DFT results

Cu₅(SeO₃)₄Cl₂ (P2₁/c) by r2SCAN shifted to the HSE06 gap → refractive index in the long-wavelength limit 1.95, electronic part of the relative permittivity (ε_el) 3.80, n(589 nm) 2.02, zero-frequency electronic birefringence Δn(0) 0.147, optical anisotropy Δn (589 nm) 0.181, reciprocal dispersive power 16
Rb2PdBr2Cl2 (Cmmm) by r2SCAN+rVV10 shifted to the HSE06 gap → refractive index in the long-wavelength limit 1.77, electronic part of the relative permittivity (ε_el) 3.12, n(589 nm) 1.82, zero-frequency electronic birefringence Δn(0) 0.257, optical anisotropy Δn (589 nm) 0.316, direct optical absorption onset E_onset at 1 μm⁻¹ 3.75 eV
CdTaSbO6 (P-31c) by r2SCAN shifted to the HSE06 gap → refractive index in the long-wavelength limit 2.00, electronic part of the relative permittivity (ε_el) 4.01, n(589 nm) 2.05, zero-frequency electronic birefringence Δn(0) 0.125, optical anisotropy Δn (589 nm) 0.135, reciprocal dispersive power 33
ZrSnSe₄ (Imm2) by r2SCAN+rVV10 shifted to the HSE06 gap → refractive index in the long-wavelength limit 3.18, electronic part of the relative permittivity (ε_el) 10.1, n(589 nm) 3.59, zero-frequency electronic birefringence Δn(0) 0.432, optical anisotropy Δn (589 nm) 1.062, direct optical absorption onset E_onset at 1 μm⁻¹ 1.44 eV
Hf₂ON₂ (C2) by r2SCAN shifted to the HSE06 gap → refractive index in the long-wavelength limit 2.52, electronic part of the relative permittivity (ε_el) 6.35, n(589 nm) 2.63, zero-frequency electronic birefringence Δn(0) 0.118, optical anisotropy Δn (589 nm) 0.137, reciprocal dispersive power 18
K₄PoSe (P4/mmm) by r2SCAN+rVV10 shifted to the HSE06 gap → refractive index in the long-wavelength limit 1.91, electronic part of the relative permittivity (ε_el) 3.64, n(589 nm) 2.05, zero-frequency electronic birefringence Δn(0) 0.011, optical anisotropy Δn (589 nm) 0.014, direct optical absorption onset E_onset at 1 μm⁻¹ 2.55 eV
Ca₂ZrTiO₆ (P2₁/c) by r2SCAN shifted to the HSE06 gap → refractive index in the long-wavelength limit 2.09, electronic part of the relative permittivity (ε_el) 4.39, n(589 nm) 2.15, zero-frequency electronic birefringence Δn(0) 0.010, optical anisotropy Δn (589 nm) 0.012, reciprocal dispersive power 27
KNaSn₂F₆ (R3) by r2SCAN shifted to the HSE06 gap → refractive index in the long-wavelength limit 1.61, electronic part of the relative permittivity (ε_el) 2.59, n(589 nm) 1.64, zero-frequency electronic birefringence Δn(0) 0.030, optical anisotropy Δn (589 nm) 0.039, reciprocal dispersive power 27